First-principles data

[r2SCAN+D4] Ge3Te4 [R-3m]: mass per unit volume = 6.30 g cm⁻³, decomposition energy (negative if stable) = 35 meV/atom, DOS at the Fermi level = 0.62 per eV per atom
[DFT-r2SCAN] HfMoSi [Pnma, No. 62]: mass per unit volume = 10.18 g cm⁻³, decomposition energy (negative if stable) = -63 meV/atom, crystal binding energy relative to isolated atoms = 6.29 eV/atom, DOS at the Fermi level = 0.38 per eV per atom
[r2SCAN+U] Cr4Cu3LaO12 [Im-3, No. 204]: mass per unit volume = 6.18 g cm⁻³, decomposition energy (negative if stable) = 19 meV/atom
[r2SCAN+U] warwickite-type BFeMgO4: mass per unit volume = 3.81 g cm⁻³, decomposition energy (negative if stable) = 8 meV/atom
[DFT-r2SCAN] C2TaZr2 [P-3m1, No. 164]: mass per unit volume = 8.82 g cm⁻³, decomposition energy (negative if stable) = 106 meV/atom, crystal binding energy relative to isolated atoms = 7.67 eV/atom, DOS at the Fermi level = 0.51 per eV per atom
[vdW-DF-cx] ISbSe4 [C2/m, No. 12]: mass per unit volume = 5.54 g cm⁻³, DOS at the Fermi level = 0.282 per eV per atom
[DFT-r2SCAN] Ag3NaO4 [P2/m, No. 10]: mass per unit volume = 6.55 g cm⁻³, crystal binding energy relative to isolated atoms = 3.08 eV/atom, DOS at the Fermi level = 0.243 per eV per atom
[DFT-r2SCAN] ordered Zr0.5Ti0.5As [P6_3mc, No. 186]: mass per unit volume = 6.35 g cm⁻³, decomposition energy (negative if stable) = 9 meV/atom, crystal binding energy relative to isolated atoms = 5.22 eV/atom, DOS at the Fermi level = 0.41 per eV per atom
[r2SCAN+rVV10] LiSn2Te3 [P-3m1, No. 164]: mass per unit volume = 6.05 g cm⁻³, decomposition energy (negative if stable) = 14 meV/atom, crystal binding energy relative to isolated atoms = 3.15 eV/atom, DOS at the Fermi level = 0.42 per eV per atom
[r2SCAN+rVV10] MoTe2 [P2_1/m, No. 11]: mass per unit volume = 7.46 g cm⁻³, decomposition energy (negative if stable) = 15 meV/atom, crystal binding energy relative to isolated atoms = 3.96 eV/atom, DOS at the Fermi level = 0.21 per eV per atom; vs observed: density = 7.67 g/cm³ (β, monoclinic); MoTe2 (P63/mmc): cohesive energy = 4.05 eV per atom (heats of formation)
[r2SCAN+D4] GaS [R-3m, No. 166]: mass per unit volume = 3.90 g cm⁻³, decomposition energy (negative if stable) = 5 meV/atom; vs observed: GaS (P63/mmc): density = 3.86 g/cm³ (298 K)
[DFT-r2SCAN] CuIn3P2Se2 [P-4m2, No. 115]: mass per unit volume = 5.18 g cm⁻³, decomposition energy (negative if stable) = 5 meV/atom, crystal binding energy relative to isolated atoms = 3.33 eV/atom